amorphous InGaZnO4 surface with OH at an areal density of 6.9 nm⁻², Si atom (in Cl5Si2; bonded to 3 Cl and Si) of the adsorbed product of the step O-H* + Si2Cl6 → O-Si(SiCl3)Cl2* + HCl (SiCl3 = trichlorosilyl), θ = 0.86 nm⁻² | PBEsol ΔSCF on r2SCAN+rVV10 geometries (remark: not checked against measurements; one small patch, and a learned potential made the glass; the surface is metastable, as it has a lower form; the product may have lower forms) | Si 2p3/2 XPS chemical shift referenced to the Si atom bonded to Si and 3 Cl in the free Si2Cl6 molecule: -1.35 eV
hydroxylated m-ZrO2(-111) with 4.5 bridging OH/nm², MoO2Cl2 adsorbed on a full inhibitor layer of butanethiol (bound by BuSH + OH* → C4H9S* + H2O; 3.0 per nm²), less one molecule per cell,, 1.33 nm² supercell | optB88-vdW//r2SCAN+rVV10 (remark: not checked against measurements) | ΔE_ads for the molecularly adsorbed state (negative = stable): -2.16 eV
beta-Si3N4 (space group P63/m), Sb on N's site, on the N site with 3 Si neighbours at a mean 1.74 Å, net spin 1 μB at charge -1 and 0 μB at charge -2, in a metastable form at charge -2 | DFT (r2SCAN) (remark: it has rearranged away from the named sites; one charge is never the lowest (negative U); such barriers missed their lab check, and real ones can be far lower) | classical activation energy for electron capture at charge -1, from the CC diagram: 0.03 eV | ΔE_b for e⁻ capture (Marcus), initial charge state -1: 0.04 eV | Marcus barrier for hole capture in charge state -2: 1.09 eV
monoclinic HfO2 (space group P21/c), interstitial N, charge 0, spin 1/2, about C1 symmetry, nucleus: O with 1 N at 1.39 Å and 3 Hf at 2.17 to 2.30 Å, 1.39 Å from the atom with the most spin | r2SCAN on HSE06 geometries (remark: in a test radical the isotropic part was over 25% off the all-electron value) | isotropic hyperfine interaction with the oxygen-17 nucleus: -31.7 MHz | electron–nuclear dipolar coupling constant T for ¹⁷O (A∥ = A_iso + 2T): -34.3 MHz
clean Mo(110) surface, reaction MoCl5 → MoCl4* + Cl* at a full inhibitor layer of hexanethiol (bound by HexSH → C6H13* + S* + ½ H2; 2.6 per nm²), 1.54 nm² supercell | optB88-vdW//r2SCAN+rVV10 (remark: not checked against measurements; its electronic state is in doubt; other bonds change too; the inhibitors move aside, over an unknown barrier) | ΔE_r for forming the adsorbed products from the non-interacting reactants: -2.80 eV
reaction of the [Cu(H2O)4]⁺ cation with the C3H2O4²⁻ dianion in water to produce [Cu(C3H2O4)(H2O)2]⁻ plus 2 H2O, ligand, in any protonation state: malonate | r2SCAN-D4/SMD//B3LYP-D4 with 12 explicit outer waters (remark: the same calculation in ωB97M-V/SMD missed its lab check; the method's mean absolute error on like measurements is 1.9 log units) | log10 of the association constant at 25 °C: 4.8
tantalum (space group Im-3m), randomly placed interstitial H atoms, concentration of 6.0 per 100 host sites | r2SCAN on PBEsol geometries | approximate percentage of the projected density of states at E_F on Ta atoms: 100 % | approximate percentage of the projected density of states at E_F on H atoms: 0.0 %
brookite-phase TiO2 with 2 of the Ti sites in 8 formula units occupied by Si, one quasi-random cell, stress-free, space group Pc | r2SCAN+rVV10 (remark: not checked against measurements; the brookite cell's phonons weren't tested) | smallest of the lattice parameters a, b and c: 5.030 Å | intermediate lattice parameter: 5.311 Å | length of the longest cell axis: 8.948 Å | V_f.u.: 29.88 Å³ | maximum displacement d_max from ideal sites: 0.16 Å